DFT results

ordered Mg₀.₂Cd₀.₈O(100) surface [I4̄, tetragonal], 11.8 Å thick layer
functional: mTASK
ionization potential: 5.26 eV

Mg₂Cd₂HgTe₅(100) surface [Imm2, orthorhombic], 9.2 Å thick layer
functional: DFT-PBEsol
ionization potential: 5.46 eV